First-principles data

[r2SCAN+rVV10] polar orthorhombic (Pca21) HfO2 with Si on 6.25% of the cation sites, clamped to the polar phase's (111) plane at +2% biaxial strain, in its own lowest orientation, one quasi-random Hf30Si2O64 cell (remark: the best-oriented polar phase is strongly distorted): ECN(Si) = 5.0, mean interatomic distance from Si to its bonded neighbors = 1.783 angstrom, ECN(Hf) = 6.3, mean interatomic distance from Hf to its bonded neighbors = 2.116 angstrom, ECN(O) = 3.0, mean interatomic distance from O to its bonded neighbors = 2.079 angstrom